Calculated properties

Within transition-state theory on rev-vdW-DF2//r2SCAN+rVV10 (no better than guessing on published processes), the initial uptake of (benzene)(1,3-cyclohexadiene)ruthenium with no inhibitor on bare W(110) versus amorphous SiO2 with 4.1 OH per nm² (precursor at 10 Pa) (remark: this method missed its lab check on sticking probabilities; first steps on ideal surfaces, not a film's selectivity; one patch of a glass that a learned potential made; the limits are for a further step that takes 1 s or no time; the slab has a lower form; this approach missed its lab check on selectivity; uptake on SiO2 may be too low; uptake on W(110) may be too high) is found to have a log10 uptake-rate ratio, W(110) over SiO$_2$, at 150 °C (lower bound) of 2.7, a log10 uptake-rate ratio, W(110) over SiO$_2$, at 250 °C (lower bound) of 3.2, a log10 uptake-rate ratio, W(110) over SiO$_2$, at 350 °C (lower bound) of 3.6, an upper limit of log10 of the uptake rate on W(110) over that on SiO$_2$ at 150 °C of 6.0, an upper limit of log10 of the uptake rate on W(110) over that on SiO$_2$ at 250 °C of 8.6 and an upper limit of log10 of the uptake rate on W(110) over that on SiO$_2$ at 350 °C of 10.3.